Computed values

Compound & Space group & Case & Method & Volume [Å³/atom] \\
\hline
Ge3Si2C & I-4m2 & -1% biaxial strain in the (001) plane & GFN1-xTB (tight binding) & 19.5 \\